Calculated properties

With HSE06 on r2SCAN geometries, we obtain for an O atom (bonded to 4 In; 3.53 Å from the defect) at interstitial H (charge +1; as a hydroxyl; nearest metals Zn at 2.5 Å, In at 2.8 Å, In at 2.9 Å, In at 2.9 Å and In at 3.0 Å) in amorphous In-Ga-Zn oxide (In:Ga:Zn = 10:1:1) (remark: such values missed their lab check; a learned potential made the glass) a ¹⁷O C_Q of 0.71 MHz.
With detailed balance with unit sticking on r2SCAN+rVV10//rev-vdW-DF2, we obtain for Ru(C2H5)Cp(CO)2 adsorbed on Ru(10-11) (remark: the same calculation in rev-vdW-DF2 missed its lab check on binding energies; some starts fell apart, so it may be short-lived) a log10 of the rate constant for desorption in s⁻¹ at 200 °C of -24.6, a log10 of the rate constant for desorption in s⁻¹ at 300 °C of -16.8 and a log10 of the rate constant for desorption in s⁻¹ at 400 °C of -11.3.
With r2SCAN with half a core hole, we obtain for an O atom (neighbours Ga at 1.85 Å (which has 4 O), In at 2.09 Å (5 O), In at 2.14 Å (5 O)) in amorphous In-Ga-Zn oxide (In:Ga:Zn = 2:3:1) (defect-free, quenched sample 7, 1 eV broadening, energy scale calibrated to ZnO's measured peak) (remark: not checked against measurements; a learned potential made the glass) an O K-edge XAS peak cross-section (1st of 6 peaks) of 0.93 Mb, a maximum cross-section σ_max of O K-edge absorption peak 2 of 6 of 0.83 Mb, a photoabsorption cross-section σ at the 3rd of 6 O K-edge peaks of 0.75 Mb, an O K-edge XAS peak cross-section (peak 4 of 6) of 0.89 Mb, an O K-edge XAS peak cross-section (peak 5 of 6) of 0.54 Mb and an O K-edge XAS peak cross-section (peak 6 of 6) of 0.48 Mb.
With r2SCAN, we obtain for an O atom (bonded to 4 In; 3.52 Å from the defect) at an O vacancy holding two H (charge +2; as one H on metal and a hydroxyl; the missing O was bonded to 2 In and 2 Zn; nearest metals Zn at 2.2 Å, In at 2.2 Å, Zn at 2.3 Å, In at 2.6 Å and In at 2.9 Å) in a-In-Zn-O (cation ratio In:Zn = 2:1) (remark: not checked against measurements; a learned potential made the glass; includes a lasting rearrangement of the glass; without the cell's charged background, about 0.2 eV higher per unit of positive charge; with the core hole its sign may differ) an initial-state ΔBE(O 1s) vs. the O mean in the defect-free film of -0.28 eV and an initial-state O 1s core-level binding energy shift relative to the same atom in the defect-free structure of -0.08 eV.
With rev-vdW-DF2, we obtain for atomic Cl adsorbed on Al-terminated γ-TiAl(110) precovered with 11.0 Cl per nm² (1.37 nm² cell) (remark: the surface itself rearranges; the layer rearranges into a lower form than its reference; the layer has a lower arrangement that the search missed; may include a further rebuilding of the surface; the layer is metastable) a q_Bader(ads) of -0.83 e, a ΔΦ_ads of -0.03 eV and a highest harmonic vibrational frequency of the adsorbate of 250 cm⁻¹.
Calculations on a C atom (in C7H11HfN; bonded to H, 2 C and Hf; one of 5 alike) of the adsorbed product of the step O-H* + O-Hf(C5H5)(NMe2)2* → (O)2Hf(C5H5)(NMe2)* + HNMe2 (earlier: HfCp(NMe2)3 binds at O-H and loses NMe2 as HNMe2) on surface-hydroxylated m-HfO2(001) (7.6 OH_br/nm²) (coverage 0.95 per nm²) with r2SCAN on r2SCAN+rVV10 geometries (remark: the product may have lower forms) yield a ground-state q_Bader(C) of -0.15 e, a q_Bader(C) with the core hole (hole charge included) of -1.25 e, an adsorbate's uptake of Bader electrons in response to core ionisation (overstates the charge transfer) of 0.21 and a max–min spread in initial-state C 1s chemical shifts among like atoms of 0.13 eV.
With r2SCAN ΔSCF on r2SCAN+rVV10 geometries, we obtain for a C atom (bonded to H, 2 C and Hf; one of 5 alike) of intact adsorbed HfCp(NMe2)3 on pristine palladium (111) substrate (coverage 0.95 per nm²) (remark: not checked against measurements) an initial-state part of the C 1s shift (relative to C bonded to H, 2 C and Hf in gaseous HfCp(NMe2)3, after adding the adsorbate-free surface's work function) of 2.08 eV.
Calculations on the Hf-Zn pair (Hf_Al–Zn_Al) in wurtzite aluminium nitride (charge -1, spin 1/2, about Cs symmetry) with HSE06 yield a sum of Al atomic spin populations of 0.35 electrons, a sum of Hf atomic spin populations of 0.33 electrons, a sum of N atomic spin populations of 0.32 electrons and a sum of Zn atomic spin populations of 0.00 electrons.
With CCSD(T)//ωB97X-D3(BJ), we obtain for the homogeneous gas-phase protolytic reaction between NbF5 and HBr producing NbBrF4 and HF (remark: the same calculation in ωB97M-V missed its lab check on transition metals' reaction enthalpies) a ΔrH(298 K) of 26.5 kJ mol⁻¹.
Calculations on Os at the Zr position (Os_Zr) in monoclinic zirconium oxide (charge +1, spin 3/2, about C1 symmetry, nucleus: Zr with 7 O at 2.04 to 2.25 Å, 3.22 Å from the atom with the most spin) with r2SCAN on HSE06 geometries (remark: hardly checked against measurements for such a metal; the isotropic part lacks core polarization; in a test radical the isotropic part was over 25% off the all-electron value) yield a b(⁹¹Zr) (axial hf coupling, A∥ = a + 2b) of -0.82 MHz.
Calculations on tungsten thermal ALD on W(110), precursor W(CO)6, second reactant O2, third reactant CH3OH (doses: 10 Pa for 2 s then 100 Pa for 10 s then 100 Pa for 10 s, with 5 s purges) with a mean-field microkinetic model on optB88-vdW//rev-vdW-DF2 (worse than guessing on published processes) (remark: this model missed its lab check; the model has no sink for the precursor's carbon, so any that stays limits growth; no sign that the precursor is stable; saturation is unsure, as dense layers rebuild the surface; the window has gaps) yield an upper bound of the ALD temperature window, 50–400 °C scan of 400 °C.
Calculations on Cd at the Si position (Cd_Si) in 4H-carborundum (4H polytype, hexagonal (h) Si site, charge +1, 3 unpaired electrons, no free-carrier scattering, 1e20 defects/cm³, 300 K, relaxation-time approximation) with HSE06 (partly with r2SCAN force constants) + T-matrix and Boltzmann transport (remark: the same calculation in r2SCAN missed its lab check on dopants that give free carriers; the defect's scattering is probably a little low; leaves out scattering by the defect's spin or reorientation; from a small supercell, whose images affect the defect strongly) yield a frequency below which phonons contribute 50% of κL of 2.7 THz and a phonon MFP at 50% thermal conductivity accumulation of 260 nm.
With r2SCAN on r2SCAN+rVV10 geometries, we obtain for a surface Pt atom (bonded to 9 Pt, and to C of the adsorbate; 1.0 Å below the adsorbate-free surface's top heavy atom; one of 2 alike) beside the adsorbed product of the step RuCp2 → Ru(C5H5)* + C5H5* on Pt(111)-(2×2) with 0.25 ML of O in fcc sites (coverage 0.94 per nm²) (remark: the program warned about the relaxation's electronic state; the product may have lower forms) a ground-state q_Bader(Pt) of 0.04 e, a q_Bader(Pt) with the core hole (hole charge included) of 0.09 e and a max–min spread in initial-state Pt 4f7/2 chemical shifts among like atoms of 0.19 eV.
Calculations on the reaction MoCp(CO)2(NO)(g) + 21/4 O2(g) → Mo(s) + 4 CO2(g) + 3 CO(g) + 1/2 N2(g) + 5/2 H2O(g) with RPBE//rev-vdW-DF2 (remark: this method missed its lab check, putting depositions too far uphill) yield a reaction energy from total electronic energies of -20.25 eV, a ΔG_rxn (200 °C, each gas at 1 bar) of -22.78 eV, a ΔG_rxn (300 °C, each gas at 1 bar) of -23.30 eV and a ΔG_rxn (400 °C, each gas at 1 bar) of -23.82 eV.
With ωB97X-D3(BJ), we obtain for the saddle point for the gas-phase SiCl(CH3)(OH)2 + H2O → SiCl(OH)3 + CH4 protonolysis reaction (singlet path) a r_H–C (forming bond) of 1.32 Å and a Mayer bond order of the developing hydrogen–carbon bond of 0.46.
Calculations on an O atom (bonded to 4 In at 2.16 to 2.24 Å) in a-InGaZnO (In:Ga:Zn = 3:2:1) (defect-free, quenched sample 7) with LAK on r2SCAN geometries (remark: such values missed their lab check; a learned potential made the glass) yield a ¹⁷O C_Q of 1.00 MHz.
Calculations on an O atom (bonded to 1 Ga and 2 Zn at 1.81 to 1.90 Å) in a-Ga-Zn-O (cation ratio Ga:Zn = 1:1) (defect-free, quenched sample 7) with LAK on r2SCAN geometries (remark: such values missed their lab check; a learned potential made the glass) yield a ¹⁷O C_Q of 4.04 MHz.
Calculations on Co at the Ti position (Co_Ti) in rutile (titania) (charge -2, spin 3/2, about D2h symmetry, nucleus: O with 3 Ti at 1.95 to 1.97 Å, 4.53 Å from the atom with the most spin, mean of 2 alike) with PBEsol on HSE06 geometries yield an a_iso(¹⁷O) of -0.30 MHz, a uniaxial hyperfine constant b of the oxygen-17 nucleus (A∥ = a + 2b) of -0.23 MHz, an e²qQ/h for ¹⁷O of 0.92 MHz and a ∫(ρ↑ − ρ↓) dV over the atom's Voronoi cell of 0.004 electrons.
Calculations on F absorbed interstitially beneath the Si-terminated (021) surface of C49 TiSi2 (axes a < c < b, the most weakly bound atom of an adsorbed layer of 4.9 F atoms/nm² (4 per cell), with the others left on the surface, most stable site 2.37 to 4.73 Å deep) with r2SCAN+rVV10 on rescaled rev-vdW-DF2 geometries (remark: the same calculation in rev-vdW-DF2 missed its lab check on pure metals; the real surface would probably be partly covered by its own adatoms) yield a ΔE relative to on-surface F of 4.19 eV.
With HSE06, we obtain for the Zr-vacancy pair (Zr_La–V_O) in A-type lanthanum(III) oxide (charge -2, spin 3/2, on the O site with 4 La at a mean 2.39 Å, about C3v symmetry, nucleus: La with 6 O at 2.39 to 2.99 Å, with the most spin, mean of 3 alike) (remark: hardly checked against measurements for such a metal; the orbital term is left out, and may be large; the isotropic part lacks core polarization) an isotropic hyperfine constant a_iso of ¹³⁹La of 65.2 MHz and a b(¹³⁹La) (A∥ = a_iso + 2b) of 5.72 MHz.
Calculations on substitutional Ag on one Sc site 4.8 Å below the Sc-terminated ScSi(010) surface (axes c < a < b) with r2SCAN+rVV10 on rescaled rev-vdW-DF2 geometries (remark: the same calculation in rev-vdW-DF2 missed its lab check on pure metals) yield a ΔE_sub (Ag from Ag(s), Sc to Sc(s)) of 2.76 eV.
With rev-vdW-DF2, we obtain for SiH3Cl adsorbed on Si-terminated PtSi(011) (axes b < a < c) precovered with 5.1 F per nm² (1.58 nm² cell) a length of the longest Si-H bond within the adsorbed species of 1.49 Å and a d_Si–Cl of the adsorbed species of 2.08 Å.
With ωB97M-V/C-PCM//B3LYP-D4, we obtain for the aqueous cleavage of the Si-N bond of Si(NH2)3-N(CH3)SiH3 (a cluster model of SiCN) by water (3 further explicit waters, in pure water, an alternative to the lowest path found, associative path) (remark: this method missed its lab check; ωB97M-V's Si-N barriers are far below those from measured etch rates) an effective activation Gibbs energy at 25 °C (maximum rise above the lowest preceding minimum, reactants included) of 90.4 kJ mol⁻¹.
With harmonic transition-state theory on rev-vdW-DF2, we obtain for the fragmentation of surface-bound Co(CO)3(NO) into surface-bound Co(CO)3 and NO on CoSi(100) with Co/Si termination and a pre-existing Si adlayer of 13.7 atoms nm⁻² (1.17 nm² cell) (remark: this method missed its lab check on clean surfaces' barriers; an adsorbed state may be short-lived; the surface itself rearranges; may be too fast, as any rise to the separated fragments isn't counted) a log10 of the forward rate coefficient in s⁻¹ at 200 °C of 8.9, a log10 of the forward rate coefficient in s⁻¹ at 300 °C of 9.6 and a log10 of the forward rate coefficient in s⁻¹ at 400 °C of 10.1.